Computed values

AlPS4 (I-4), -3% biaxial strain in the (001) plane, other dimensions held
functional: r2SCAN meta-GGA
calculated E<sub>g</sub>^dir: 3.019 eV